DFT results

V$_{2}$Sr$_{2}$O$_{7}$ in C2/m, #12, (110) surface plane, 5.9 Å film by HISS+SOC → ionization potential 7.9 eV
ordered Mg$_{0.2}$Zn$_{0.8}$Se in I$\bar{4}$, #82, (100) surface plane, 13.5 Å film by BEEF-vdW → ionization potential 5.9 eV
Ag$_{5}$F$_{3}$Br$_{2}$ in C2/m, #12, (100) surface plane, 15.4 Å film by r2SCAN → ionization potential 5.7 eV
Ca$_{4}$N$_{2}$BrI in R$\bar{3}$m, #166, (11$\bar{2}$0) surface plane, 9.3 Å film by rev-vdW-DF2 → ionization potential 3.7 eV
ZnCdMg$_{2}$O$_{4}$ in P3m1, #156, (11$\bar{2}$0) surface plane, 8.3 Å film by r2SCAN → ionization potential 5.7 eV
In2Al3N5 in C2, (100) surface, 3.6 Å film by HISS → ionization potential 5.3 eV
MgRb$_{2}$Cl$_{2}$I$_{2}$ in I4/mmm, #139, (100) surface plane, 5.1 Å film by HSE06 → ionization potential 6.4 eV
Te$_{2}$O$_{3}$F$_{2}$ in P$\bar{1}$, #2, freestanding sheet, 2 layers by r²SCAN+D3(BJ) → ionization potential 7.5 eV